Computed values

B3W2 (Imm2, No. 44)
functional: SevenNet-0 (machine-learned potential)
enthalpy of formation: -0.37 eV atom⁻¹

La2MnNi3Si4 (P-4m2, No. 115)
functional: LDA
remark: doubtful: it includes the strain energy of another functional's geometry
enthalpy of formation: -0.71 eV atom⁻¹

SrCu2GeSe4 (P3221)
functional: MACE-MPA-0+D3(BJ) (machine-learned potential)
enthalpy of formation: -0.69 eV atom⁻¹

Cu4In4La3 (I-43m, No. 217)
functional: LDA
remark: doubtful: it includes the strain energy of another functional's geometry
enthalpy of formation: -0.29 eV atom⁻¹

GeIn2Te (I-42d, No. 122)
functional: r2SCAN+D3(BJ)
enthalpy of formation: -0.23 eV atom⁻¹

AlIn2N3 (Cm, No. 8)
functional: MACE-MPA-0 (machine-learned potential)
enthalpy of formation: -0.40 eV atom⁻¹

Mo4TaN4 (I4/m)
functional: r2SCAN+SOC
enthalpy of formation: -0.50 eV atom⁻¹

Ag2Cu3NiSn2 (Pm, No. 6)
functional: PET-OMat-S (machine-learned potential)
enthalpy of formation: 0.02 eV atom⁻¹

Co9FeIn2N3 (P-3m1, No. 164)
functional: SevenNet-l3i5 (machine-learned potential)
enthalpy of formation: -0.04 eV atom⁻¹

Ag2F3 (P4/mmm)
functional: AM05
remark: doubtful: it includes the strain energy of another functional's geometry
enthalpy of formation: -0.92 eV atom⁻¹

Zr4Mn2Ir4NiPtAl4 (I-42m)
functional: r2SCAN
enthalpy of formation: -0.77 eV atom⁻¹

Ga3PtRu2 (P4/mmm, No. 123)
functional: SevenNet-0 (machine-learned potential)
enthalpy of formation: -0.48 eV atom⁻¹

Co7Mo (P-6m2, No. 187)
functional: HSE06
remark: doubtful: it includes the strain energy of another functional's geometry
enthalpy of formation: 0.29 eV atom⁻¹

Au3Co2Cu3 (P2/m, No. 10)
functional: PBEsol
enthalpy of formation: 0.14 eV atom⁻¹

MgSc2GeO6 (R3)
functional: HSE06
enthalpy of formation: -2.97 eV atom⁻¹

C15 Fe2La
functional: r2SCAN+rVV10
enthalpy of formation: 0.21 eV atom⁻¹

AlCaIn2Mn (P4/mmm, No. 123)
functional: HSE06
remark: not the ground state; doubtful: it includes the strain energy of another functional's geometry
enthalpy of formation: 0.31 eV atom⁻¹

SSe3SnTa (P3m1, No. 156)
functional: HSE06
remark: doubtful: it includes the strain energy of another functional's geometry
enthalpy of formation: -0.60 eV atom⁻¹

CuInLi2 (F-43m, No. 216)
functional: MACE-MPA-0 (machine-learned potential)
enthalpy of formation: -0.22 eV atom⁻¹

CNa4SSr (P-6m2, No. 187)
functional: r2SCAN
enthalpy of formation: -0.02 eV atom⁻¹

CaGeTe2 (P4/mmm, No. 123)
functional: HSE06
enthalpy of formation: -0.88 eV atom⁻¹

Ca3O9RuTiZr (Amm2, No. 38)
functional: PBEsol
remark: doubtful
enthalpy of formation: -2.73 eV atom⁻¹

HfMn2O8Te (Cmmm, No. 65), spins ferromagnetic
functional: mBEEF
enthalpy of formation: -2.16 eV atom⁻¹

Ba4BiI5 (Immm)
functional: WC
remark: doubtful: it includes the strain energy of another functional's geometry
enthalpy of formation: -1.91 eV atom⁻¹